Ti8MnGa2 (Immm)
functional: r2SCAN
remark: metallic, and in good metals electrons carry most of the heat
K/G: 1.66
compressional wave velocity: 6.00 km s⁻¹
shear wave velocity: 3.47 km s⁻¹
mean sound speed: 3.85 km s⁻¹
Debye temperature (ΘD): 453 K
glass limit of κ_lat: 1.1 W/mK